First-principles data

Within PET-OMAD-S (machine-learned potential), PtPdSi (F-43m) is found to have a lowest zone-centre optic mode frequency (negative when imaginary) of 183.5 cm-1. BaAl4 (I4/mmm) was studied in DFT-PBEsol, where its lowest zone-centre optic mode frequency (negative when imaginary) equals 79.20 cm-1. Within DFT-r2SCAN, FeCoPt6Ni6 (Cm) is found to have a DOS near E_F (about ±0.4 eV) of 0.864 states/eV per atom, a spin polarization around the Fermi energy of -57.08 % and a maximum site-projected spin moment of 3.266 Bohr magnetons. Within DFT-HSE06, NiB4 (R-3m) is found to have a compression modulus of 264 GPa. MgLu2B6 (P6_3/mmc) was studied in DFT-HSE06, where its calculated bandgap energy equals 0.00 eV. Na2Ba2UO2S4 (P-1) ((001) biaxial strain, ε = +1.5%) was studied in EV93, where its mean electronic dielectric constant ε_∞ equals 4.658 and its n_∞ (orientational average) equals 2.158. D019 MoCo3 (uniaxially strained by -3% along [1-100], zero transverse strain) was studied in DFT (LDA), where its DOS near E_F (about ±0.2 eV) equals 1.051 states/eV per atom and its maximum site-projected spin moment equals 0.003 Bohr magnetons. SrPbBi2 (P4/mmm) was studied in TM, where its DOS near E_F (about ±0.2 eV) equals 0.585 states/eV per atom and its Fermi-surface average of v_F equals 6.980 10⁵ m/s.